Ni2Si (P4/nmm) | HSE03 | theoretical band gap Eg: 0.00 eV [experiment: Ni2Si (Pnma): band gap = 0 eV (metallic, no gap)]
Be₂SnSiSbAs₃ (P1, triclinic) | HSE | me*: 0.28 m_0
KNa₂P (Pmmn, orthorhombic), (100) surface plane, 9.8-Å-thick slab | GGA-PBEsol | surface energy: 0.45 J/m²
MgCd₄Hg₃S₈ (P3m1, trigonal), Zn(Hg) (site 3 of 3), substitution level 1/9 | SevenNet-l3i5 (machine-learned potential) | ΔE_sub: -1.29 eV